First-principles data

formula; case; functional; remark; infrared intensity I⊥ (per cell, field perpendicular to the surface plane) [km/mol]
β-Si3N4(0001) covered with NH2 (6.0 nm⁻²) and NH (6.0 nm⁻²); "band of the N-H stretch of hydrogen-bonded NH bonded to two Si (the lower in wavenumber of 2 such; one mode per cell) at the reacting site after the step N-H* + SiH2I2 → N-SiH2I* + HI, cell area 1.5 nm²"; r²SCAN+rVV10; "not checked against measurements; the product may have lower forms"; 84